DFT results

A Si atom (in ClSi; bonded to Cl, and to 3 O of the surface) of the adsorbed product of the step O-H* + (O)2SiCl2* → (O)3SiCl* + HCl (earlier: SiCl4 binds at O-H and loses Cl as HCl, then the grafted group loses Cl as HCl to another O-H) on amorphous SiO2 with 4.1 OH groups/nm² (surface coverage 0.69 nm⁻²) was studied in r2SCAN on r2SCAN+rVV10 geometries (remark: one small patch, and a learned potential made the glass; the surface is metastable, as it has a lower form; the product may have lower forms), where its Bader charge of Si (ground state) equals 3.15 e, its Bader charge of Si (with the core hole, counting its charge) equals 3.17 e and its adsorbate's gain of Bader electrons with the core hole (which overstates the charge transfer) equals 0.59.
Within r2SCAN on r2SCAN+rVV10 geometries, a surface Si atom (bonded to 3 Si, and to Zr of the adsorbate; 0.1 Å below the adsorbate-free surface's top heavy atom; one of 2 alike) beside intact adsorbed Zr(NMe2)4 on bare (100)-oriented silicon surface with asymmetric dimers in a primitive (2×2) pattern (surface coverage 0.85 nm⁻²) is found to have a Bader charge of Si (ground state) of -0.09 e and a Bader charge of Si (with the core hole, counting its charge) of -1.30 e.
Within r2SCAN on r2SCAN+rVV10 geometries, a Si atom (bonded to 4 Cl, and to N of the surface) of intact adsorbed SiCl4 on β-Si3N4(0001) with 6.0 NH2 and 6.0 NH per nm² (coverage 0.67 per nm²) is found to have a Bader charge of Si (ground state) of 2.90 e, a Bader charge of Si (with the core hole, counting its charge) of 2.24 e and an adsorbate's gain of Bader electrons with the core hole (which overstates the charge transfer) of 0.35.
Within r²SCAN, the V(C)–V(Si) center in 4H-carborundum (4H polytype, charge -2, on the Si site with 4 C at 1.88 to 1.89 Å and the C site with 4 Si at 1.88 to 1.90 Å, atom: Si with 3 C at 1.88 Å, 1.9 Å from the defect) (remark: the vacancy's electrons may be shared out unevenly) is found to have a Bader charge of Si (ground state) of 2.13 e and a change in the Bader charge of Si (from the perfect crystal) of -0.61 e.
Within r2SCAN on r2SCAN+rVV10 geometries, a Si atom (bonded to 2 H and N, and to 2 Ni and Si of the surface) of intact adsorbed SiH3(NiPr2) on bare Pnma-NiSi(010) (shortest cell edge along b) (surface coverage 0.89 nm⁻²) (remark: the thin slab distorts; the surface is metastable, as it has a lower form) is found to have a Bader charge of Si (ground state) of 2.27 e, a Bader charge of Si (with the core hole, counting its charge) of 1.20 e and an adsorbate's gain of Bader electrons with the core hole (which overstates the charge transfer) of 1.28.